Calculated properties

We ran r2SCAN meta-GGA on substitutional Cl at an Al site of the coincidence interface joining Al-terminated θ-phase CuAl₂(001) to N-terminated WC-structured TaN(0001) (most stable site, one solute atom per 1.08 nm², matched at 3:15 surface cells, rotated by 15°, TaN strained by 0.1% and -3.7%) (remark: an idealized interface, with no sites tried inside the TaN) and found that its closest Cl-Al separation at the solute atom is 2.31 Å, its closest Cl-N separation at the solute atom is 2.92 Å and its Voronoi cell volume of the Cl solute is 18.8 Å^3.